Calculated properties

amorphous HfO2 film surface with an areal OH density of 6.7/nm², trimethylgallium adsorbed on a full inhibitor layer of aniline (bound by aniline + OH* → C6H6N* + H2O; 4.2 per nm²), less one molecule per cell,, 1.19 nm² of surface per supercell / transition-state theory on r2SCAN+rVV10 (remark: not checked against measurements; one patch of a glass that a learned potential made; with estimated vibrations) / molecular desorption activation energy from the local Arrhenius slope at 250 °C 0.58 eV / log10 of the desorption prefactor of the molecularly adsorbed species in s⁻¹ at 250 °C 16.1 / log10 of the rate constant for non-dissociative desorption in s⁻¹ at 150 °C 9.1 / log10 of the rate constant for non-dissociative desorption in s⁻¹ at 250 °C 10.5 / log10 of the rate constant for non-dissociative desorption in s⁻¹ at 350 °C 11.3
(101) face of α-cristobalite (SiO2) bearing 4.9 single silanol groups per square nanometer, (1-ethyl-1,4-cyclohexadiene)(ethylbenzene)ruthenium adsorbed, 1.63 nm² of surface per supercell / transition-state theory on ωB97M-V//r2SCAN+rVV10 (remark: not checked against measurements) / molecular desorption activation energy from the local Arrhenius slope at 250 °C 0.95 eV / log10 of the rate constant for non-dissociative desorption in s⁻¹ at 150 °C 7.3 / log10 of the rate constant for non-dissociative desorption in s⁻¹ at 250 °C 9.5 / log10 of the rate constant for non-dissociative desorption in s⁻¹ at 350 °C 11.0 / log10 of the rate constant for non-dissociative desorption in s⁻¹ at 450 °C 12.0
bare (100) face of TiN, tricarbonyl(trimethylenemethane)ruthenium adsorbed on a full inhibitor layer of methanesulfonic acid (bound by MeSO3H → CH3SO3* + ½ H2; 5.6 per nm²), less one molecule per cell,, 1.78 nm² of surface per supercell / transition-state theory on r2SCAN+rVV10 (remark: not checked against measurements; its electronic state is in doubt; with estimated vibrations) / molecular desorption activation energy from the local Arrhenius slope at 250 °C 0.71 eV / log10 of the desorption prefactor of the molecularly adsorbed species in s⁻¹ at 250 °C 17.6 / log10 of the rate constant for non-dissociative desorption in s⁻¹ at 150 °C 9.1 / log10 of the rate constant for non-dissociative desorption in s⁻¹ at 250 °C 10.7 / log10 of the rate constant for non-dissociative desorption in s⁻¹ at 350 °C 11.8
bare Ru(10-10), bis(ethylcyclopentadienyl)ruthenium adsorbed on a full inhibitor layer of aniline (bound by aniline → C6H6N* + ½ H2; 3.3 per nm²), 0.92 nm² cell / transition-state theory on optB88-vdW//r2SCAN+rVV10 (remark: not checked against measurements; crowded by its periodic images; its electronic state is in doubt; r2SCAN+rVV10's magnetism here may be an artefact; with estimated vibrations) / molecular desorption activation energy from the local Arrhenius slope at 250 °C 1.16 eV / log10 of the rate constant for non-dissociative desorption in s⁻¹ at 150 °C 4.4 / log10 of the rate constant for non-dissociative desorption in s⁻¹ at 250 °C 7.1 / log10 of the rate constant for non-dissociative desorption in s⁻¹ at 350 °C 8.8
clean tungsten (110) surface, (cyclopentadienyl)tris(dimethylamido)zirconium adsorbed on a full inhibitor layer of (dimethylamino)trimethylsilane (bound by SiMe3(NMe2) → SiC5H14N* + ½ H2; 2.0 per nm²), less one molecule per cell,, 1.48 nm² of surface per supercell / transition-state theory on rev-vdW-DF2//r2SCAN+rVV10 (remark: not checked against measurements; with estimated vibrations) / molecular desorption activation energy from the local Arrhenius slope at 250 °C 1.86 eV / log10 of the rate constant for non-dissociative desorption in s⁻¹ at 150 °C 1.9 / log10 of the rate constant for non-dissociative desorption in s⁻¹ at 250 °C 6.2 / log10 of the rate constant for non-dissociative desorption in s⁻¹ at 350 °C 9.1